When K2BaFeO4 (space group I-4) is calculated with r2SCAN+U, the separation of the two highest valence bands in the VBM spin channel is 0.01 eV. We ran DFT (r2SCAN) on Li2AgHgF6 (space group P1) and found that its separation of the two highest valence bands in the VBM spin channel is 0.22 eV.